Simulation summary

crystal, symmetry, case, theory, remark, highest phonon wavenumber at q = 0 (without LO–TO splitting) [cm^-1]
Ta₂NbRu, "P4/mmm, No. 123", -1.5% equibiaxial strain in (100), PET-OMAD-S (machine-learned potential), without LO-TO splitting, 250